The reaction [C3H7O]* + HfCl4 → Cl* + [C3H7O]HfCl3 at a full inhibitor layer of isopropanol (bound by iPrOH + OH* → C3H7O* + H2O; 5.0 per nm²) on amorphous HfO2 with 6.7 OH/nm² (1.19 nm² surface unit cell, gas-phase pressure of 10 Pa) was studied in transition-state theory on optB88-vdW//r2SCAN+rVV10 (remark: not checked against measurements; from a constrained structure, not a true saddle; one patch of a glass that a learned potential made; other bonds change too; the top may be a constrained point on the way into the layer; with estimated vibrations), where its lg(r_net / s⁻¹) per site, competing pathways excluded, T = 150 °C equals -7.1, its lg(r_net / s⁻¹) per site, competing pathways excluded, T = 250 °C equals -6.0 and its lg(r_net / s⁻¹) per site, competing pathways excluded, T = 350 °C equals -5.2. Within transition-state theory on rev-vdW-DF2//r2SCAN+rVV10, the reaction Ru(tmm)(CO)3 → C7H5O3Ru* + H* (by C-H scission; Ru(tmm)(CO)3 = tricarbonyl(trimethylenemethane)ruthenium) at a full inhibitor layer of 1-octanethiol (bound by OctSH → C8H17S* + ½ H2; 5.7 per nm²), less one molecule per cell, on bare Ru(0001) surface (1.57 nm² surface unit cell, gas-phase pressure of 10 Pa) (remark: not checked against measurements; a higher saddle may lie on the way; assumes that the H is carried off; from a constrained structure, not a true saddle; the inhibitors move aside, over an unknown barrier; the reference layer relaxed to a lower form; the top may be a constrained point on the way into the layer; with estimated vibrations) is found to have a lg(r_net / s⁻¹) per site, competing pathways excluded, T = 150 °C of -18.3, a lg(r_net / s⁻¹) per site, competing pathways excluded, T = 250 °C of -15.1 and a lg(r_net / s⁻¹) per site, competing pathways excluded, T = 350 °C of -12.9.